Calculated properties

| Formula | Space group | System | Functional | Remark | Result | experimental value |
|---|---|---|---|---|---|---|
| In2Cu2Ni2TiHf | #115 | P-4m2 configuration, 100% heteroatomic pairs | BEEF-vdW | - | electronic DOS in a window of about ±0.4 eV centered on the Fermi energy 0.509 states/eV per atom | - |
| Ir3Mn | #139 | spin spiral, turn angle 120° | DFT (PBEsol) | - | electronic DOS in a window of about ±0.4 eV centered on the Fermi energy 0.935 states/eV per atom; maximum local spin moment 2.360 μ_B; E − E(FM start) -34.69 meV per Mn atom | - |
| Os2Pu | #194 | [1-100], [11-20] shear strain component = +1.5% | DFT (PBEsol) | - | electronic DOS in a window of about ±0.4 eV centered on the Fermi energy 2.174 states/eV per atom; spin polarization near E_F 57.24 %; maximum local spin moment 4.513 μ_B; strain energy 0.548 meV/atom; shear stress τ 0.647 GPa | - |
| Ti3Fe3CN5 | P3m1 | - | DFT (PBEsol) | - | electronic DOS in a window of about ±0.4 eV centered on the Fermi energy 0.635 states/eV per atom; spin polarization near E_F -37.45 %; maximum local spin moment 1.174 μ_B | - |
| NbZr3Se8 | #187 | - | MS-PBEl | - | electronic DOS in a window of about ±0.4 eV centered on the Fermi energy 0.479 states/eV per atom | - |
| Al7Ni2Mn2 | #12 | - | BEEF-vdW | doubtful: the cells may be in different spin or electronic states, so their differences needn't come from the stated change | electronic DOS in a window of about ±0.4 eV centered on the Fermi energy 0.489 states/eV per atom | - |
| Zr2CrMnCo2 | Cmcm | +1.5% biaxial strain in the (100) plane | HSEsol | - | electronic DOS in a window of about ±0.4 eV centered on the Fermi energy 0.368 states/eV per atom; spin polarization near E_F 8.51 %; maximum local spin moment 3.345 μ_B | - |
| La2Mn4RhB4 | Fmmm | - | mBEEF | - | electronic DOS in a window of about ±0.4 eV centered on the Fermi energy 0.482 states/eV per atom; spin polarization near E_F -49.32 %; maximum local spin moment 2.321 μ_B | - |
| MgVO3 | R-3 | spins ferromagnetic | r2SCAN meta-GGA | - | electronic DOS in a window of about ±0.4 eV centered on the Fermi energy 0.485 states/eV per atom; spin polarization near E_F 99.99 % | - |
| Cu4W3NbTi4 | #42 | - | r2SCAN meta-GGA | - | electronic DOS in a window of about ±0.4 eV centered on the Fermi energy 0.634 states/eV per atom | - |
| Rh2Pt4In7Sn | Pm | +1.6% uniaxial strain along [100], other dimensions held | HSE06 hybrid DFT | - | electronic DOS in a window of about ±0.4 eV centered on the Fermi energy 0.410 states/eV per atom | - |
| Ga7Nb10 | #162 | - | DFT (PBEsol) | - | electronic DOS in a window of about ±0.4 eV centered on the Fermi energy 0.512 states/eV per atom; arithmetic mean of the Voigt and Reuss shear moduli 94.60 GPa; Hill Young's modulus E_H 240.3 GPa; elastic stiffness c11 320.3 GPa; elastic stiffness c12 116.2 GPa; elastic stiffness c13 95.98 GPa | - |
| Co4Ru4Si3Ge | #6 | - | HSE06 hybrid DFT | - | electronic DOS in a window of about ±0.4 eV centered on the Fermi energy 0.303 states/eV per atom; spin polarization near E_F 1.53 %; maximum local spin moment 2.006 μ_B | - |
| ScFe6Ge4 | R-3m | spins 120° order | SOGGA | - | electronic DOS in a window of about ±0.4 eV centered on the Fermi energy 1.255 states/eV per atom; maximum local spin moment 1.450 μ_B; energy relative to the FM-initialized state 165.3 meV per Fe atom | - |
| Lu2Br5 | P21/m | +3% uniaxial strain along [010] | rev-vdW-DF2 | doubtful: the average over energy may be far from the value at the Fermi level itself, and can even change the other way | electronic DOS in a window of about ±0.4 eV centered on the Fermi energy 0.371 states/eV per atom | - |
| CoTiSr4O8 | #65 | under 12 GPa pressure | SOGGA11 | - | electronic DOS in a window of about ±0.4 eV centered on the Fermi energy 0.332 states/eV per atom; spin polarization near E_F -65.37 %; maximum local spin moment 0.699 μ_B | - |
| LaMn2Al5 | I4/mmm | on the lattice of HfMn2Al5 | r2SCAN meta-GGA | - | electronic DOS in a window of about ±0.4 eV centered on the Fermi energy 0.448 states/eV per atom; maximum local spin moment 2.751 μ_B | - |
| CoPd5Ni6 | Pmm2 | - | r2SCAN meta-GGA | - | electronic DOS in a window of about ±0.4 eV centered on the Fermi energy 1.214 states/eV per atom; spin polarization near E_F -70.07 %; maximum local spin moment 2.075 μ_B | - |
| CoFeCr10 | #139 | - | r2SCAN meta-GGA | doubtful | electronic DOS in a window of about ±0.4 eV centered on the Fermi energy 0.587 states/eV per atom; spin polarization near E_F 66.81 %; maximum local spin moment 2.055 μ_B | - |
| Mn3Pd5 | P2/m | - | r2SCAN meta-GGA | - | electronic DOS in a window of about ±0.4 eV centered on the Fermi energy 0.371 states/eV per atom; maximum local spin moment 4.274 μ_B | Mn3Pd5 (orthorhombic, Cmmm): ordered moment 3.4 μB (powder, for Mn, other of two inequivalent Mn sites, neutron diffraction) |
| Tl-2212 (Tl2Cu2CaBa2O8) | - | under uniaxial strain of +1.6% in the [100] direction | WC | - | electronic DOS in a window of about ±0.4 eV centered on the Fermi energy 0.163 states/eV per atom | - |
| Al4CoLu | #63 | - | WC | - | electronic DOS in a window of about ±0.4 eV centered on the Fermi energy 0.380 states/eV per atom | - |
| Sr2ZrBiO6 | P21/c | -0.75% uniaxial strain along [010] | DFT (PBEsol) | - | electronic DOS in a window of about ±0.4 eV centered on the Fermi energy 0.207 states/eV per atom; strain energy 0.466 meV/atom; uniaxial tensile stress (negative in compression) -1.231 GPa | - |
| Pt4UB | #191 | - | DFT (PBEsol) | - | electronic DOS in a window of about ±0.4 eV centered on the Fermi energy 1.438 states/eV per atom; spin polarization near E_F 74.58 %; maximum local spin moment 2.057 μ_B | - |